In2Ga3Al2As7 (R3m) by r²SCAN -> mean atomic volume 24.4 Å3/atom
La3TaS7 (Cmcm), +2% biaxial strain in the (001) plane by r²SCAN -> mean atomic volume 25.0 Å3/atom
HfNb2MoAs4 (Pmm2) by r²SCAN -> mean atomic volume 17.7 Å3/atom
SrCa2Cu9 (R-3m), -1% biaxial strain in the (0001) plane by r²SCAN -> mean atomic volume 16.2 Å3/atom